Computed values

According to RPBE//r2SCAN+rVV10, the reaction S-H* + SiMe3(NMe2) → S-SiMe3* + HNMe2 (first ligand exchange) on zinc-blende ZnS(110), with one H2S for each top Zn, a third of them split into SH and H (slab model with a 1.22 nm² lateral cell) (remark: not checked against measurements; the reference surface relaxed to a lower form) has a pre-reaction adsorption energy, negative when bound of 0.33 eV, an E_rxn (separated products vs. separated reactants) of 1.78 eV, an energy of the separated products relative to the separated reactants, at the best site found of -0.05 eV, an energy of the adsorbed products relative to the separated reactants, before desorption of 2.07 eV and a desorption energy of the gaseous product of -0.28 eV. According to PBEsol (partly with r2SCAN force constants) + T-matrix and Boltzmann transport, a Fe_{Al} center in B3 AlAs (neutral charge state, spin moment 5 μB, defect density 1×10²⁰ cm⁻³) (remark: the same calculation in r2SCAN missed its lab check; leaves out scattering by the defect's spin or reorientation) has a phonon thermal conductivity at 300 K with mean free paths limited to 20 nm by boundary scattering of 6.71 W m⁻¹ K⁻¹, a phonon thermal conductivity at 300 K with mean free paths limited to 100 nm by boundary scattering of 14.5 W m⁻¹ K⁻¹ and a phonon thermal conductivity at 300 K with mean free paths limited to 1000 nm by boundary scattering of 28.2 W m⁻¹ K⁻¹. At the r²SCAN level, an O atom (bonded to 1 In and 3 Zn; 3.68 Å from the defect) at interstitial H (charge +1; as a hydroxyl; nearest metals In at 2.7 Å, Zn at 2.8 Å, In at 2.8 Å, In at 3.1 Å and In at 3.1 Å) in a-InGaZnO4 obtained at a quenching rate of 270 K ps⁻¹ (remark: not checked against measurements; a learned potential made the glass; includes a lasting rearrangement of the glass; without the cell's charged background, about 0.2 eV higher per unit of positive charge; with the core hole its sign may differ) shows an initial-state ΔBE(O 1s) vs. the O mean in the defect-free film of 0.36 eV and a defect-induced initial-state shift in the O 1s binding energy of the same atom of 0.04 eV. At the r2SCAN-D4//ωB97X-D3(BJ) level, the polar dissociation of an isolated ReO2Cl3 molecule to ReO2Cl2⁺ and Cl⁻ by electron impact (remark: not checked against measurements) shows a thermochemical onset at 0 K of 7.25 eV. At the rev-vdW-DF2 level, the activated complex for hydrogen diffusion into the (100) face of copper (H coverage 1.7 atoms/nm², between the most stable surface site and the most stable subsurface site up to 2.15 Å deep) shows a lower of the two H vibrational frequencies perpendicular to the path (host atoms fixed) of 1171 cm^-1 and a vibrational wavenumber of H in the frozen host (upper of two modes normal to the path) of 1299 cm^-1. According to GGA-PBEsol, the Ag solute atom at the (111) surface of Ni (Fm-3m) (Ag adatom at an hcp hollow site on the terrace, unreconstructed vicinal (557) surface, A-type steps, terrace width 12.0 Å, one Ag per 7.3 Å of step length) (remark: not checked against measurements; on a coarse k-mesh) has a site energy referenced to the most favourable on-terrace adatom site of 0.01 eV. According to a mean-field microkinetic model on r2SCAN+rVV10//rev-vdW-DF2 (worse than guessing on published processes), thermal ALD of Mo on Mo(110) from Mo(C6H6)(CO)3, then H2O (doses: 10 Pa for 2 s then 100 Pa for 10 s, with 5 s purges) (remark: this model missed its lab check; the model has no sink for the precursor's carbon, so any that stays limits growth; saturation is unsure, as dense layers rebuild the surface; no growth of Mo, with solid C favoured; that may be false, as this functional puts deposition too far uphill; the lack of growth may be false, as a ligand can't leave in the model) has a net Mo gain per ALD cycle at a substrate temperature of 100 °C of 0.00 atoms/nm². According to r2SCAN+rVV10, a free-standing (010) film of 6 cation layers cut from monoclinic (P21/c) HfO2 (with 1 × (O replaced by 2 Cl) on each face per 26 Å² cell) (remark: not checked against measurements) has an average Bader charge on the cations of cation plane 1, counting inwards from the surface (mean of the two sides) of 2.54 e, an average Bader charge on the cations of cation plane 2, counting inwards from the surface (mean of the two sides) of 2.65 e and an average Bader charge on the cations of cation plane 3, counting inwards from the surface (mean of the two sides) of 2.65 e. According to scalar-relativistic CCSD(T), an isolated He⁰–In⁰ atom pair (lowest electronic state found, head-on collision, vs. center-of-mass energy) (remark: not checked against measurements) has a classical turning point at 1000 eV of 0.2809 Å and a classical turning point at 3000 eV of 0.1587 Å. According to transition-state theory on optB88-vdW//r2SCAN+rVV10, the reaction [C6H13S]* + Ru(tmm)(CO)3 → [C6H13S]Ru(tmm)(CO)2* + CO (Ru(tmm)(CO)3 = tricarbonyl(trimethylenemethane)ruthenium) at a full inhibitor layer of hexanethiol (bound by HexSH → C6H13S* + ½ H2; 5.7 per nm²) on bare ruthenium(0001) (supercell area 1.57 nm², p_gas = 10 Pa) (remark: not checked against measurements; a spectator ligand has slipped on or left its metal; with estimated vibrations) has an Arrhenius-form activation energy for release of the gaseous product from the surface at 250 °C of 1.25 eV and a common logarithm of k_des in s⁻¹ for the volatile product at 250 °C of 2.6. According to rev-vdW-DF2//r2SCAN+rVV10, the reaction OH* + CF3C2H4SH → C3H4F3S* + H2O on methylated amorphous SiO2 (a model of SiOCH), with 2.8 Si-CH3 and 1.4 OH per nm² (1.45 nm² cell) (remark: r2SCAN+rVV10 missed its lab check on barriers; one patch of a glass that a learned potential made; the slab may have a lower form) has an activation barrier relative to the adsorbed state of 1.60 eV and a transition-state energy relative to the separated reactants of 0.94 eV. According to r2SCAN+rVV10, the etch step *Ti + *NH2 + HCl(g) → *Ti-Cl + NH3(g) (HCl turning NH2 into NH3; once the site has reacted with 2 HCl) on adsorbate-free TiN(100) (periodic surface cell, 1.16 nm² in area) has a ΔE_ZPE for the reaction, from isolated reactants to isolated products of 0.06 eV.